Simulation summary

| Crystal | System | Functional | Remark | q (E_VBM ≤ E_F ≤ E_CBM, Si₀.₇₅Ge₀.₂₅) [e] |
|---|---|---|---|---|
| a regular Si-Si bond with added 2 H near the interface of SiO2 on Si0.75Ge0.25(001) strained to Si | 1.5 Å into the Si0.75Ge0.25 from interface 1 | HISS | one site in one model; shallow levels aren't counted; includes a wider rearrangement of the stack; its depth differs with its charge | 0.00 |